Computed values

Crystal, Space group, Method, ΔH_mix relative to Ga3AlN4 (Cm) and In3AlN4 (Cm) [meV/atom]
indium gallium aluminum nitride In2GaAlN4, "Cm, No. 8", DFT-PBEsol, 24.94